Simulation summary

| formula | symmetry | method | remark | ΔH_f [eV atom⁻¹] |
|---|---|---|---|---|
| Ba₂AuIn₄Ge₃ | P-4m2 | r2SCAN+SOC | - | -0.5 |
| Y₃AgAl₃Ge₂ | P-62m | PET-OMat-S (machine-learned potential) | - | -0.7 |
| Pt₃AuZn₄ | P4/mmm | HSE06 hybrid DFT | doubtful: it includes the strain energy of another functional's geometry | -0.6 |
| Sc₄C₂F₃ | P-3m1 | HSE06+D3(BJ) | doubtful: it includes the strain energy of another functional's geometry | -2.3 |